Relaxed structures from a DFT study of Zr on Si's site next to a vacancy of O in SiO2 (P3221)

They can include metastable forms and reference structures, such as a clean host or a free molecule. Learned potentials proposed many of the starting structures, and made any amorphous part.

A periodic cell (O95Si47Zr), relaxed in HSE06:
143
Lattice="-12.2981 4.2602 0 -2.4596 -12.7805 0 7.3788 4.2602 10.8321" pbc="T T T"
Si -6.068 -10.505 0.013
Si -8.515 -6.25 0.011
Si -3.661 -6.213 0.003
Si -11.02 -2.044 0
Si -6.09 -1.997 0.002
Si -1.173 -2.007 0.018
Zr -13.235 -6.097 0.112
O -2.196 -6.011 0.646
O -7.078 2.438 0.627
O -4.622 -10.254 0.675
O -7.064 -5.991 0.656
O -9.586 -1.774 0.674
O -4.635 -1.79 0.658
O -12.017 2.499 0.656
O -12.045 -2.575 1.131
O -9.527 -6.725 1.163
O -4.629 -6.746 1.177
O -7.107 -2.479 1.154
O -2.178 -2.505 1.179
O -9.556 1.757 1.151
O -4.612 1.769 1.168
O -2.213 -10.994 1.376
Si -11.034 -6.452 1.752
Si -6.084 -6.509 1.825
Si -1.191 -6.548 1.787
Si -3.638 -2.288 1.823
Si -8.551 -2.248 1.82
Si -11.003 2.004 1.808
Si -6.074 1.985 1.801
Si -3.709 -10.758 1.906
O -1.72 -7.953 2.4
O -11.484 -7.888 2.432
O -6.616 -7.894 2.444
O -4.148 -3.672 2.467
O -9.04 -3.632 2.47
O 0.775 -3.637 2.456
O -6.572 0.605 2.46
O -1.816 0.64 2.482
O 1.374 -1.121 2.946
O -6.024 3.119 2.944
O -10.888 -5.408 3.013
O -6.014 -5.412 3.006
O -1.06 -5.448 2.96
O -3.592 -1.19 3.005
O -8.467 -1.123 2.973
O -3.665 -9.626 3.057
Si -7.547 -8.53 3.597
Si -2.641 -8.515 3.615
Si -9.951 -4.269 3.64
Si -5.082 -4.266 3.643
Si -0.142 -4.289 3.611
Si -7.516 0.005 3.62
Si -9.982 4.289 3.572
Si -2.676 -0.04 3.655
O -3.503 -7.311 4.226
O 1.377 1.167 4.219
O -8.478 -7.405 4.265
O -1.087 -3.164 4.271
O -10.861 -3.122 4.309
O -6.005 -3.113 4.283
O -8.439 1.16 4.256
O -3.613 1.064 4.35
O -1.665 -0.652 4.749
O -4.137 3.612 4.734
O -1.694 -9.133 4.763
O -8.992 -4.88 4.784
O -4.159 -4.867 4.821
O 0.802 -4.896 4.768
O -6.584 -0.618 4.779
O -9.09 3.661 4.757
Si -8.53 -6.282 5.418
Si -3.609 -6.25 5.431
Si -6.07 -1.991 5.44
Si -1.13 -2.018 5.407
Si -8.53 2.302 5.392
Si -3.64 2.255 5.435
Si 1.294 2.26 5.395
Si 1.326 -6.255 5.452
O 0.328 -1.775 6.04
O -7.068 2.628 5.988
O -7.068 -6.086 6.061
O -2.166 -5.996 6.091
O -4.614 -1.763 6.097
O -9.547 -1.71 6.147
O -2.179 2.503 6.062
O 2.734 2.507 6.069
O 0.278 1.734 6.534
O -4.61 -6.841 6.551
O 0.293 -6.758 6.584
O -7.079 -2.463 6.603
O -2.126 -2.473 6.589
O 2.793 -2.47 6.575
O -4.644 1.826 6.62
O -7.093 6.035 6.575
Si -6.061 -6.598 7.204
Si -1.153 -6.506 7.237
Si -3.589 -2.297 7.222
Si 1.332 -2.245 7.215
Si -1.164 1.98 7.2
Si 3.754 2.026 7.221
Si -6.128 2.085 7.176
Si -8.517 -2.219 7.282
O -6.752 0.708 7.713
O -4.045 -3.735 7.783
O -1.714 0.595 7.821
O -1.687 -7.884 7.873
O 3.276 -7.87 7.912
O 0.814 -3.622 7.871
O 3.247 0.655 7.893
O -4.141 4.823 7.871
O -5.953 -5.477 8.354
O -1.058 -5.386 8.392
O -3.538 -1.219 8.444
O 1.386 -1.116 8.367
O -6.078 3.143 8.392
O -1.054 3.075 8.379
O 3.836 3.161 8.364
O 3.885 -5.389 8.474
Si -4.988 -4.341 8.945
Si 2.317 -8.504 9.041
Si -0.122 -4.243 9.031
Si -2.592 -0.031 9.015
Si 2.295 0.032 9.034
Si -7.576 0.156 8.981
Si -5.096 4.243 9.037
Si -0.147 4.239 9.022
O -5.863 -3.146 9.552
O 3.724 -3.005 9.608
O 1.388 -7.363 9.688
O -1.056 -3.106 9.679
O -3.541 1.088 9.681
O 1.335 1.163 9.656
O -1.12 5.339 9.676
O -6.001 5.4 9.687
O -4.081 -4.931 10.139
O -6.516 -0.222 10.135
O 0.804 -4.866 10.194
O -1.632 -0.612 10.167
O 3.2 -0.551 10.237
O -4.177 3.585 10.186
O 5.684 3.63 10.205
O 0.8 3.653 10.189
Si -1.156 6.472 10.823
